Simulation summary

formula	symmetry	system	functional	remark	result
AlAgLa₄	P4/mmm	neutral missing La atom (VLa) (next to 1 Ag, 4 Al and 9 La), 24-atom cell	r²SCAN	-	mean radial shift ⟨Δr⟩ of the defect's first neighbours (negative if inward) -0.006 Å; greatest distance moved by any host atom 1.662 Å
NiRu4	I4/mmm	-	r²SCAN	-	N(E) within ~0.4 eV of E_F 1.121 states/eV per atom
ordered Ta₀.₁₂₅Nb₀.₈₇₅N	P6̄m2	-	OFR2	doubtful: it includes the strain energy of another functional's geometry	formation enthalpy -1.38 eV/atom
La6SbTe3S2	C2/m	(010) surface, 6.5 Å film	r2SCAN+SOC	doubtful: it includes the strain energy of another functional's geometry	E_surf 0.86 J m⁻²